Simulation summary

At the r2SCANh level, CdGa15As15Po (Cm) shows a theoretical band gap of 0.98 eV.

According to hybrid DFT (HSE06), PtSnS₄ (P3̄m1, trigonal) has a theoretical band gap of 1.60 eV.

At the r2SCAN+rVV10 level, MgIrAl₂ (Fm3̄m, cubic) shows a theoretical band gap of 0.00 eV.

At the hybrid DFT (HSE06) level, YSn₂O₃Cl (P4/nmm, tetragonal) shows a theoretical band gap of 1.68 eV.

According to r2SCANh, CaAg2V4O12 (P4/nbm) has a theoretical band gap of 2.93 eV.

According to hybrid DFT (HSE06), NaLiCaMo₆Se₈ (P1, triclinic) has a theoretical band gap of 1.80 eV.

At the r2SCAN+rVV10 level, NaLiSc₂Te₄ (P3m1, trigonal) shows a theoretical band gap of 0.96 eV.

At the hybrid DFT (HSE06) level, BeHPO₄·H₂O (P1, triclinic) shows a theoretical band gap of 7.46 eV.

According to hybrid DFT (HSE06), Na2GeO3 (Cmc21) has a theoretical band gap of 4.91 eV.

At the hybrid DFT (HSE06) level, K2Li13CuSi4O16 (C2/m) shows a theoretical band gap of 4.62 eV.

According to r2SCAN+U, Ba₆Cr₅VO₂₄ (P2₁/m, monoclinic) has a theoretical band gap of 0.80 eV.

At the hybrid DFT (HSE06) level, LiAgF6 (R-3) shows a theoretical band gap of 3.36 eV.

At the r2SCAN+U level, CaFe4O7 (P-3) shows a theoretical band gap of 0.71 eV.

According to DD-r2SCANH with spin-orbit coupling, InNbMoO₇ (P3̄, trigonal) has a theoretical band gap of 5.36 eV.

According to r2SCAN+rVV10, CsBa₂PCl₂ (P6₃/mmc, hexagonal) has a theoretical band gap of 1.52 eV.

At the DFT (r2SCAN) level, Sr₃LaH₉ (P4/mmm, tetragonal) shows a theoretical band gap of 1.08 eV.